Compound	System	Functional	Remark	Isotropic ¹⁷O hyperfine coupling [MHz]	Principal ¹⁷O hyperfine value (smallest in size) [MHz]	Principal ¹⁷O hyperfine value (middle in size) [MHz]	Principal ¹⁷O hyperfine value (largest in size) [MHz]
Ga-Zn-O in the amorphous phase (Ga:Zn at. ratio 1:1)	O atom (neighbours Ga at 1.84 Å (which has 4 O), Ga at 1.86 Å (5 O), Zn at 1.95 Å (3 O); 3.84 Å from the defect) at an O vacancy holding one H (charge 0; as H on metal; the missing O was bonded to 1 Ga and 2 Zn; nearest metals Ga at 1.7 Å, Zn at 2.0 Å, Zn at 2.1 Å, Ga at 2.9 Å and Zn at 3.3 Å)	LAK on r²SCAN geometries	not checked against measurements; a learned potential made the glass; it may ionize in a larger cell; this form is never the stable one in HSE06	-42.0	-35.6	-35.9	-54.4
Ga₂O₃ with an amorphous structure	O atom (neighbours Ga at 1.85 Å (which has 5 O), Ga at 1.87 Å (4 O), Ga at 1.91 Å (3 O); 5.02 Å from the defect) at an O vacancy holding one H (charge 0; as H on metal; the missing O was bonded to 3 Ga; nearest metals Ga at 1.9 Å, Ga at 2.1 Å, Ga at 2.1 Å, Ga at 3.1 Å and Ga at 3.6 Å)	LAK on r²SCAN geometries	not checked against measurements; a learned potential made the glass; this form is never the stable one in HSE06	-113	-103	-104	-133
amorphous In-Ga-Zn oxide (In:Ga:Zn = 10:1:1)	O atom (neighbours In at 2.16 Å (which has 4 O), In at 2.31 Å (6 O), In at 2.33 Å (5 O), In at 2.59 Å (5 O), In at 2.62 Å (5 O); 2.99 Å from the defect) at an O vacancy (charge +1; the missing O was bonded to 3 In; nearest metals In at 2.2 Å, In at 2.3 Å, In at 2.8 Å, Zn at 3.6 Å and In at 3.7 Å)	HSE06 on r²SCAN geometries	not checked against measurements; a learned potential made the glass; it may ionize in a larger cell; this form is never the stable one in HSE06	-86.0	-69.0	-71.0	-120
InGaZnO₄ in a low-density amorphous state at 4.75 g/cm³	O atom (neighbours Zn at 1.89 Å (which has 4 O), Zn at 1.99 Å (4 O), Zn at 2.01 Å (4 O), In at 2.21 Å (5 O); 3.47 Å from the defect) at an O vacancy holding one H (charge 0; as H on metal; the missing O was bonded to 3 In; nearest metals In at 1.8 Å, In at 2.0 Å, In at 2.2 Å, Zn at 3.1 Å and Zn at 3.3 Å)	DFT-r2SCAN	not checked against measurements; a learned potential made the glass; it may ionize in a larger cell; this form is never the stable one in HSE06	-37.0	-30.5	-30.6	-50.0
amorphous In-Ga-Zn oxide (In:Ga:Zn = 1:2:1)	O atom (neighbours Ga at 1.84 Å (which has 3 O), Ga at 1.88 Å (5 O), Zn at 2.01 Å (4 O), Zn at 2.49 Å (5 O); 4.88 Å from the defect) at an O vacancy holding one H (charge 0; as H on metal; the missing O was bonded to 1 In and 2 Ga; nearest metals Ga at 1.8 Å, Ga at 2.3 Å, Ga at 3.1 Å, In at 3.4 Å and Ga at 3.5 Å)	HSE06 on r²SCAN geometries	not checked against measurements; a learned potential made the glass; this form is never the stable one in HSE06	-82.0	-67.0	-67.0	-111
In₂O₃ with an amorphous structure	O atom (neighbours In at 2.10 Å (which has 5 O), In at 2.10 Å (4 O), In at 2.26 Å (5 O), In at 2.34 Å (5 O); 2.89 Å from the defect) at an O vacancy holding one H (charge 0; as H on metal; the missing O was bonded to 4 In; nearest metals In at 2.4 Å, In at 2.5 Å, In at 2.5 Å, In at 2.5 Å and In at 2.6 Å)	DFT-r2SCAN	not checked against measurements; a learned potential made the glass; it may ionize in a larger cell; this form is never the stable one in HSE06	-52.2	-43.5	-43.7	-69.3
Ga-Zn-O in the amorphous phase (Ga:Zn at. ratio 2:1)	O atom (neighbours Ga at 1.86 Å (which has 3 O), Zn at 1.92 Å (4 O), Ga at 1.94 Å (5 O); 4.65 Å from the defect) at an O vacancy holding one H (charge 0; as H on metal; the missing O was bonded to 3 Ga; nearest metals Ga at 2.2 Å, Ga at 2.3 Å, Ga at 2.4 Å, Ga at 2.7 Å and Zn at 3.0 Å)	DFT-r2SCAN	not checked against measurements; a learned potential made the glass; this form is never the stable one in HSE06	-74.0	-56.0	-56.0	-111
In-Zn-O in the amorphous phase (In:Zn at. ratio 1:3)	O atom (neighbours Zn at 1.88 Å (which has 3 O), Zn at 1.92 Å (4 O), Zn at 1.98 Å (4 O); 3.53 Å from the defect) at an O vacancy holding one H (charge 0; as H on metal; the missing O was bonded to 1 In and 3 Zn; nearest metals Zn at 1.6 Å, In at 2.1 Å, Zn at 2.1 Å, Zn at 2.1 Å and Zn at 3.1 Å)	DFT-r2SCAN	not checked against measurements; a learned potential made the glass; it may ionize in a larger cell; this form is never the stable one in HSE06	-30.5	-21.0	-21.2	-49.4